First-principles data

| Compound | Space group | Functional | Electrons per atom (filled shells, Cs 5p) | Band centre from the valence band top (filled shells, Cs 5p) [eV] | Electrons per atom (filled shells, Rb 4p) | Band centre from the valence band top (filled shells, Rb 4p) [eV] | Electrons per atom (filled shells, Hg 5d) | Band centre from the valence band top (filled shells, Hg 5d) [eV] |
|---|---|---|---|---|---|---|---|---|
| monoclinic HgRbCsBr4 | P21/m | r2SCAN+rVV10 | 6.0 | -6.93 | 6.0 | -9.48 | 10 | -5.69 |